Computed values

Crystal & System & Functional & Remark & Result \\
\hline
α-cristobalite SiO2(101) with 4.9 single silanols per nm² & C atom (in C6H16NSi; bonded to 3 H and C; one of 2 alike) of the adsorbed product of the step O-H* + SiMe3(NEt2) → O-SiMe2(NEt2)* + CH4, coverage 0.61 per nm² & r2SCAN on r2SCAN+rVV10 geometries & the product may have lower forms & ground-state QTAIM charge of C 0.00 e; Bader atomic charge q(C) in the core-hole final state, hole charge counted -1.09 e; core-hole-induced increase in the adsorbate's Bader electron count (overestimates CT) 0.06; spread of the C 1s initial-state shifts across like atoms (highest minus lowest) 0.30 eV \\
Ru(0001), with a quarter layer of O in hcp hollows (2×2) & C atom (bonded to 2 H, and to 3 Ru of the surface) of intact adsorbed CH2, coverage 0.99 per nm² & r2SCAN on r2SCAN+rVV10 geometries & - & ground-state QTAIM charge of C -0.44 e; Bader atomic charge q(C) in the core-hole final state, hole charge counted -1.04 e; core-hole-induced increase in the adsorbate's Bader electron count (overestimates CT) 1.02 \\